Calculated properties

formula  case  functional  remark  formation energy relative to Ru(s), CH$_4$(g), H$_2$O(g) and H$_2$(g) [eV]
Ru(CH3C(O)CHC(CH2)O)(acac)(CO)2 adsorbed on Ru(0001)  acac: acetylacetonate  r²SCAN+rVV10//rev-vdW-DF2  the same calculation in rev-vdW-DF2 missed its lab check  11.43